Computed values

1. Pt3Gd5 (P6_3/mcm): r2SCAN mean net atomic charge of Gd from Bader analysis 1.32 e, mean net atomic charge of Pt from Bader analysis -2.20 e